r2SCAN+rVV10 run on Sr2B2O5(001) (P21/c) with a VNi3(101) (I4/mmm) overlayer finished: shortest distance across = 1.97 Å, interface dipole = 2.47 eV
r2SCAN+rVV10 run on Pca21 CoAsS(010) on Fd-3m MgAl2O4(100) finished: shortest distance across = 1.94 Å